ordered Hf0.5Zr0.5S1.5Se0.5 (space group Cm, no. 8) | r2SCAN+D3(BJ)-ATM | theoretical E_gap: 1.14 eV
MgCoMn3O8 (space group P63mc, no. 186) | r2SCAN (remark: not the ground state) | theoretical E_gap: 0.98 eV
AlNi3Pt4 (space group I4/mmm, no. 139) | HSEsol | theoretical E_gap: 0.00 eV
C2INO (space group P-1, no. 2) | r2SCAN+D3(BJ)-ATM | minimum optical phonon frequency ω_min at the Γ point (imaginary modes negative): 31.28 cm^-1 | average ε∞: 2.815 | direction-averaged n(0): 1.678
NaFeO3 (space group R-3, no. 148) | BEEF-vdW | E_f: -1.35 eV per atom
Li2TaBiO6 (space group R3, no. 146), +1.5% biaxial strain parallel to (0001) | MS1 | theoretical E_gap: 1.75 eV
ordered Ag3AuTe1.5Se0.5 (space group R3, no. 146) | PBEsol | bulk modulus: 61 GPa
AlB2-type MgB2 (space group P6/mmm, no. 191) | PBEsol | N(E) within ~0.2 eV of EF: 0.232 states/eV per atom | average electron speed at the Fermi level: 8.435 10⁵ m/s
Ni2CrS4 (space group I-42m, no. 121) | r2SCAN+rVV10 | N(E) within ~0.4 eV of EF: 0.762 states/eV per atom | highest zone-center phonon frequency of the computed cell: 496.9 cm^-1
TeSe5 (space group C2, no. 5) | PET-OMAD-S (machine-learned potential) | G_VRH: 23.31 GPa | Hill-averaged Young's modulus: 55.17 GPa | highest zone-center phonon frequency of the computed cell: 214.3 cm^-1 | mixing enthalpy (reference states: Te and Se, both in space group P3121): -3.306 meV atom⁻¹ | Hill-averaged Poisson ratio: 0.184 | polycrystalline longitudinal elastic wave velocity vl: 3.242 km/s
Sc2ZrPd2Pt (space group Immm, no. 71) | WC (remark: doubtful: it includes the strain energy of another functional's geometry) | alloy formation enthalpy from the Immm parent compounds Sc2ZrPt3 and Sc2ZrPd3: 7.182 meV atom⁻¹
CuAl6Si2 (space group P-62m, no. 189) | rVV10 | theoretical E_gap: 0.00 eV
MnSiO3 (space group R-3, no. 148) | DD-RSH-CAM | theoretical direct band gap: 7.188 eV | highest spin magnetic moment among all atomic sites: 4.434 μ_B
ordered GeS0.8Se0.2 (space group R-3m, no. 166) | LDA | E_f: -0.31 eV per atom
pyrite-type SiN2, uniaxial strain ∥ [110]: +1.5%, transverse dimensions constant | r2SCAN | average nearest-neighbor distance ⟨dNN⟩: 1.616 Å | shortest Si–X distance (X in the first shell): 1.893 Å | longest Si bond length in the first coordination shell: 1.912 Å
Lu2Sc3In2N7 (space group R3m) | r2SCAN+D3(BJ)+SOC | electron effective mass: 0.47 m_e